First-principles data

Compound	Symmetry	Case	Functional	Remark	Result
monoclinic CoFe	P21/m	(010) surface plane, film 8.0 angstroms in thickness	DFT (PBE)	-	surface energy γ 2.3 J/m²
tetragonal LuBa2Cu3O6	P4/mmm	-	r²SCAN+D4	-	average DOS within approximately ±0.4 eV of the Fermi level 0.359 states/eV per atom
trigonal CdHgZn6S8	P3m1	neutral V_S (site 4 of 8), supercell size: 48 atoms, reference: pure elements	PBE+D4	doubtful: it includes the strain energy of another functional's geometry	formation enthalpy 3.9 eV
TaPO5	P4/nmm	-	DFT (PBEsol)	-	formation energy -2.7 eV atom⁻¹
BaNbSbO6	P312	-	DFT (PBE)	-	density 5.096 g/cc; mean nearest-neighbour (NN) spacing 2.094 Å; length of lattice vector a 5.417 Å; lattice constant c 5.744 Å; mean Sb–neighbor distance (6 nearest neighbors) 2.018 Å; mean Nb–neighbor distance (6 nearest neighbors) 2.011 Å
trigonal ZrTi2N3	P-3m1	neutral N_i, 24-site supercell	DFT (PBEsol)	-	average DOS within approximately ±0.4 eV of the Fermi level 0.348 states/eV per atom
TiMoGe2Si2	C2	(100) surface, 6.3 Å film	r2SCAN meta-GGA	-	workfunction 4.4 eV
orthorhombic TaNbC2	Pmma	-	DFT (PBEsol)	-	average DOS within approximately ±0.4 eV of the Fermi level 0.409 states/eV per atom